Calculated properties

With r2SCANh, of the electrons alone, at long wavelengths, we obtain for YAu8Sc7S16 (space group Pm) a refraction index of 2.760 and an optical anisotropy Δn of 0.377.
With r2SCAN with the gap of HSE06, with independent particles, we obtain for LaAl4Sb5 (space group P3m1) a film extinction coefficient at 365 nm of 1.99 and a n_film(365 nm) of 3.77.
Calculations on Zr13Re2 (space group I4/m) with r²SCAN yield a bulk modulus B of 97 GPa.
With HSE06, we obtain for Al4Ge3O12 (space group C2/m) a formation energy per atom of -2.46 eV/atom.
With r²SCAN, we obtain for RuSi2 (space group P4/mmm) (spin-orbit: if heavy) a r2SCAN resistivity of a square wire of width 8 nm at room temperature, including any spin-orbit correction of 53.4 μΩ cm.
Calculations on RaNbO3 (space group P63/mmc) with r²SCAN yield a transparency bandwidth above the lowest plasmon energy of 0.00 eV, a width of the photon-energy interval showing hyperbolic behaviour of 0.00 eV, a C* (CIE L*C*h) of 11, a L* of 35, a red–green coordinate a* of 8 and a CIELAB b* of -6.
With Boltzmann equation in PET-MAD, on a structure that the potential relaxed and DFT didn't, we obtain for indium(III) bromide (space group R-3m) (temperature: 300) a mean LTC at room temperature (phonon Boltzmann equation, machine-learned force field) of 0.65 W m⁻¹ K⁻¹, a highest principal lattice thermal conductivity at room temperature from the Peierls–Boltzmann equation with a machine-learned force field of 0.78 W m⁻¹ K⁻¹, a MLIP-BTE phonon thermal conductivity at room temperature, minimised over all directions of 0.40 W m⁻¹ K⁻¹, an anisotropy factor κ_lat(max)/κ_lat(min) at room temperature from the BTE with MLIP force constants of 1.98, a mean phonon thermal conductivity κph at room temperature for isotopically pure material (Boltzmann transport, machine-learned force field) of 0.65 W m⁻¹ K⁻¹ and an average phonon linewidth as a percentage of frequency at room temperature from a BTE calculation with a machine learning potential (MLP) of 3.83 %.
Calculations on TlInF6 (space group Pmn21) with HSE06 yield an assured electron density-of-states effective mass (HSE06) of 0.39 m₀ and a minimum vertical separation between the two lowest conduction bands near the CBM (HSE06, up to 5 eV) of 2.65 eV.